ilmenite CdSnO3 (R-3) (-1.2% biaxial strain in the (10-10) plane) was studied in r²SCAN, where its static dielectric constant κ equals 11.3.